DFT results

Au3In2Mg in P-3m1; GGA-PBEsol (remark: doubtful: it relaxed to a cell whose proportions differ from the given one's by over 8%); lowest zone-center optical phonon frequency (negative if imaginary) 29.60 cm-1
CGe3 in P-4m2; optPBE-vdW; lowest zone-center optical phonon frequency (negative if imaginary) 96.99 cm-1
F6Fr2Hf in P-3m1; GGA-PBEsol; lowest zone-center optical phonon frequency (negative if imaginary) 38.45 cm-1; mean clamped-ion dielectric constant 2.441; n_∞ (orientational average) 1.562; refractive index difference n_e − n_o -0.031
CoLa3Sn in Pm-3m, biaxial ε_∥ = -1.6%, (111) plane; SevenNet-l3i5 (machine-learned potential); lowest zone-center optical phonon frequency (negative if imaginary) 35.57 cm-1
Ca4MgSr in P4/mmm; GGA-PBEsol; lowest zone-center optical phonon frequency (negative if imaginary) 59.47 cm-1; e-ph resistivity at 300 K (I ∥ ab) 20.73 μΩ-cm; phonon-limited electrical resistivity ρ_c at 300 K 28.22 μΩ-cm; λ 0.189; electron mean free path λ (300 K) 8.608 nm
GeSi3Sn6 in R3m, ε_[11-20] = +0.5%, uniaxial; GGA-PBEsol; lowest zone-center optical phonon frequency (negative if imaginary) 29.31 cm-1
S5Ta2 in Cmmm; GGA-PBEsol; lowest zone-center optical phonon frequency (negative if imaginary) -106.0 cm-1
AsBiLu2 in R-3m; HSE; lowest zone-center optical phonon frequency (negative if imaginary) 83.73 cm-1
Ba2O6ScTa in I4/mmm, lattice parameters set to Ba2YTaO6 values; GGA-PBEsol; lowest zone-center optical phonon frequency (negative if imaginary) 65.95 cm-1
Ge3Pb in I-42d, lattice parameters set to SnGe3 values; PET-OMAD-S (machine-learned potential); lowest zone-center optical phonon frequency (negative if imaginary) 30.26 cm-1
BaIPb in R-3m, ε_[11-20] = +3%, uniaxial; r2SCAN+D3(BJ); lowest zone-center optical phonon frequency (negative if imaginary) 35.63 cm-1
CsKPb2O3 in C2; r²SCAN; lowest zone-center optical phonon frequency (negative if imaginary) 52.02 cm-1; mean clamped-ion dielectric constant 4.359; n_∞ (orientational average) 2.088
AlCu2InSSe3 in P1; HISS; lowest zone-center optical phonon frequency (negative if imaginary) 65.69 cm-1
Hf3PtRh2 in P4/mmm; GGA-PBEsol; lowest zone-center optical phonon frequency (negative if imaginary) 42.60 cm-1
BaH6IrNa in F-43m; PBEsol+D3(BJ)-ATM; lowest zone-center optical phonon frequency (negative if imaginary) 118.5 cm-1; mean clamped-ion dielectric constant 3.954; n_∞ (orientational average) 1.988; refractive index difference n_e − n_o 0.000
GeMgZn in F-43m; HSE; lowest zone-center optical phonon frequency (negative if imaginary) 172.8 cm-1
Al2As2Cs2S in C2/m, at a pressure of 4 GPa; PET-OMat-S (machine-learned potential); lowest zone-center optical phonon frequency (negative if imaginary) 51.94 cm-1
HfNiRuSi2 in I-4m2; DFT-LDA; lowest zone-center optical phonon frequency (negative if imaginary) 117.7 cm-1
Pb3SiGe4 in Amm2; r²SCAN; lowest zone-center optical phonon frequency (negative if imaginary) 23.39 cm-1
GeSiZr4 in Imma; GGA-PBEsol; lowest zone-center optical phonon frequency (negative if imaginary) 78.79 cm-1
K4Pt2S2SeTe in Cm; r²SCAN; lowest zone-center optical phonon frequency (negative if imaginary) 57.06 cm-1
BaO6TeW in P3; r²SCAN; lowest zone-center optical phonon frequency (negative if imaginary) 58.50 cm-1; mean clamped-ion dielectric constant 3.749; n_∞ (orientational average) 1.936; refractive index difference n_e − n_o -0.337
Al4C4Si in P63mc, ε_[11-20] = +2.25%, uniaxial; r²SCAN; lowest zone-center optical phonon frequency (negative if imaginary) 84.67 cm-1; mean clamped-ion dielectric constant 7.193; n_∞ (orientational average) 2.682
alpha-Bi2Te3, +3% uniaxial deformation along [11-20], cell otherwise fixed; HSE06+D3(BJ); lowest zone-center optical phonon frequency (negative if imaginary) 40.32 cm-1
AlCo in Pmmn; HSE (remark: doubtful: it relaxed to a cell whose proportions differ from the given one's by over 8%); lowest zone-center optical phonon frequency (negative if imaginary) -309.4 cm-1
AuCaSnZn2 in I4mm; MACE-MPA-0 (machine-learned potential); lowest zone-center optical phonon frequency (negative if imaginary) 44.41 cm-1
CuIrLa in Imma; HSE; lowest zone-center optical phonon frequency (negative if imaginary) 65.34 cm-1
AuAgCl6 in P312, +3.38% shear strain between [0001] and [1-100]; DFT-LDA; lowest zone-center optical phonon frequency (negative if imaginary) 62.39 cm-1
GeLi2RaSe4 in I-42m, under biaxial strain of +1.6% in the (001) plane, other dimensions fixed; HSE; lowest zone-center optical phonon frequency (negative if imaginary) 56.04 cm-1
As4Ga4InP in R3m, biaxial ε_∥ = +0.75%, (0001) plane; GGA-PBEsol; lowest zone-center optical phonon frequency (negative if imaginary) 37.30 cm-1
CuPt-ordered AsGa2P in R3m; r²SCAN; lowest zone-center optical phonon frequency (negative if imaginary) 73.93 cm-1; lattice thermal conductivity (κ_xx + κ_yy + κ_zz)/3 at 300 K 42.14 W/(m K); lattice thermal conductivity perpendicular to the c axis at 300 K 43.42 W/(m K); κ_L along the c axis at 300 K 39.58 W/(m K); isotopically pure lattice thermal conductivity κ_pure at 300 K, averaged over x, y and z 43.39 W/(m K) [lab value: GaP0.5As0.5 (alloy, F-43m): thermal conductivity 0.14 W/(cm K) (polycrystal, 273 K, Te-, Se- or Si-doped, n = 2-4e18 cm-3)]
AlAsGa4Sb4 in R3m; PET-OMAD-S (machine-learned potential); lowest zone-center optical phonon frequency (negative if imaginary) 31.81 cm-1; lattice thermal conductivity (κ_xx + κ_yy + κ_zz)/3 at 300 K 16.34 W/(m K); lattice thermal conductivity perpendicular to the c axis at 300 K 17.70 W/(m K); isotopically pure lattice thermal conductivity κ_pure at 300 K, averaged over x, y and z 16.59 W/(m K)